Calculated properties

ZnGaInO4 [#10], N_O-Sn_Ga pair, Ga and Zn ordered in rows, charge +1, spin 1/2, on the O site with 2 Ga and 2 Zn at a mean 2.03 Å, about C1 symmetry | DFT-HSE06 | net spin on all the Ga atoms: -0.01 electrons | net spin on all the In atoms: 0.00 electrons | net spin on all the N atoms: 0.83 electrons | net spin on all the O atoms: 0.16 electrons | net spin on all the Sn atoms: -0.01 electrons | net spin on all the Zn atoms: 0.02 electrons